Computed values

We ran r2SCAN on BaSr3Pt4Te4 [C2/m] and found that its shear modulus (Hill average) is 26.79 GPa, its Young's modulus (Hill average) is 70.77 GPa, its energy of mixing from BaPtTe and SrPtTe in the P63/mmc structure is 4.736 meV/atom, its Poisson's ratio (Hill average) is 0.321, its longitudinal speed of sound in a polycrystal is 3.437 km/s and its transverse speed of sound in a polycrystal is 1.766 km/s.
When a substitutional Mg impurity at the In site (5-fold site) in rhombohedral cadmium indium oxide (Cd3In2O6) [R3m, no. 160] (sublattice concentration 1/6) is calculated with DSH (remark: doubtful), the net spin moment of the cell is 0.000 μB and the largest spin moment on one atom is 0.233 μB.
When the tetragonal intermetallic SrAu5Ga(100) surface [I-4m2, no. 119] (t_film = 10.7 Å) is calculated with r2SCAN, the density of states within about 0.2 eV of the Fermi level is 0.291 states/eV per atom.
We ran HLE16 on orthorhombic InGa2P2Sb [Imm2, no. 44] and found that its calculated band gap is 0.36 eV.